Q: What does PET-OMat-S (machine-learned potential) give for CoNi₄Al₅ (P4/mmm) (remark: without LO-TO splitting)?
A: The maximum zone-center phonon frequency (no LO-TO splitting) is 358 cm⁻¹.

Q: What does TASK give for ordered Mg₀.₄Zn₀.₆O (Imm2)?
A: The me* is 0.34 mₑ.

Q: What does AM05 give for LiRuBr₄ (I4̄) (remark: doubtful: a missing or small moment may come from starting with too little spin, or none)?
A: The largest local spin magnetic moment μ_spin is 0.738 μB.

Q: What does MACE-MPA-0 (machine-learned potential) give for BaRuP (P4/nmm)?
A: The lowest optical phonon frequency at Γ (imaginary shown as negative) is 56.36 cm⁻¹.

Task: estimate the rev-vdW-DF2 result for BaSr₂NiO₄ (C2/c).
Answer: magnetic moment per atom 0.2 μB/atom

Q: What does PBEsol+SOC give for FeIn (P4/mmm)?
A: The magnetic moment per atom is 1.0 μB/atom.

Task: estimate the DFT-PBEsol result for La2ZnSi (Amm2) (remark: without LO-TO splitting).
Answer: maximum zone-center phonon frequency (no LO-TO splitting) 286 cm⁻¹

Q: What does r2SCAN+rVV10 give for MnNi₇ (Fm3̄m)?
A: The heat of formation is -0.1 eV/atom.

Q: What does DFT-PBEsol give for Cd₇S₅SeTe (R3m)?
A: The heat of formation is -0.5 eV/atom.

Task: estimate the HISS result for PtNO₂F₆ (Cmmm).
Answer: largest local spin magnetic moment μ_spin 0.556 μB

Q: What does BEEF-vdW give for LaHf3 (Cmmm)?
A: The D(E) averaged from about 0.2 eV below to about 0.2 eV above EF is 1.370 states/eV per atom and the average vF is 3.424 10⁵ m/s.

Task: estimate the DFT (LDA) result for Ba₂Nb₂O₇ (C2/m) (+1.5% [010] uniaxial strain).
Answer: atomic volume 19 A^3/atom